Calculated properties

[r²SCAN+rVV10] centrosymmetric orthorhombic (Pbcn) HfO₂ with Ti dopants on 12.5% of the metal sites, in-plane lattice fixed to the polar phase's (001) plane at 0% biaxial strain, most stable orientation of this phase, one Hf₂₈Ti₄O₆₄ special quasirandom structure (remark: not checked against measurements): smallest of the three pseudocubic lattice parameters = 4.978 Å, median of the three pseudocubic lattice parameters = 5.212 Å, longest pseudocubic lattice constant = 5.575 Å
[r²SCAN] Y-doped antipolar Pbca HfO₂ (Y on 12.5% of cation sites, compensating vacancies on 3.12% of O sites) with the dopants filling adjacent cation planes normal to the polar-phase b axis one after another, fully relaxed Hf₂₈Y₄O₆₂ supercell: smallest of the three pseudocubic lattice parameters = 5.075 Å, median of the three pseudocubic lattice parameters = 5.119 Å, longest pseudocubic lattice constant = 5.234 Å